First-principles data

Compound, Method, Remark, Reaction energy (each species adsorbed separately) [eV]
the reaction CH3CH2OH* + Cl* → CH3CH2O* + HCl* on Co(0001), optB88-vdW//rev-vdW-DF2, not checked against measurements, 0.95
the reaction SiI3N(C(CH3)(NCH(CH3)2))(CH(CH3)2)* → SiI2N(C(CH3)(NCH(CH3)2))(CH(CH3)2)* + I* on Co/Si-terminated CoSi(100), RPBE//rev-vdW-DF2, "not checked against measurements; an adsorbate has partly split; a lower, chelated state may have been missed", -0.58